Calculated properties

Calculations on a Zn atom (neighbours O at 1.92, 1.93, 1.99 and 2.01 Å; nearest metal Zn at 3.00 Å; 4.71 Å from the defect) at an O vacancy holding one H (charge 0; as H on metal; the missing O was bonded to 3 In and 1 Ga; nearest metals Ga at 1.9 Å, In at 2.3 Å, In at 2.5 Å, In at 2.8 Å and In at 2.9 Å) in InGaZnO4 (amorphous, low density, 5.53 g/cm³) with LAK on r2SCAN geometries (remark: a learned potential made the glass; this form is never the stable one in HSE06) yield a net s spin on the atom (in its PAW sphere) of -0.002 electrons, a net p spin on the atom (in its PAW sphere) of -0.002 electrons and a net d spin on the atom (in its PAW sphere) of 0.002 electrons.